Computed values

Crystal  Symmetry  Theory  L* value  CIELAB a*  b* value  C* (CIELAB color)
CaInBi4  Cmcm, no. 63  r²SCAN+rVV10  90  0.00  7  7
Sc2Pd3Au3  R32  r²SCAN  77  0.00  4  4
La8PdSn2  C2/m, no. 12  r²SCAN  79  0.00  3  3
Ca2TiRh5Si2  P4/mbm  r²SCAN  74  1  2  2